With r2SCAN, we obtain for Nb2VC2 (C2/m) a shear modulus of 139 GPa and a Young's modulus of 347 GPa.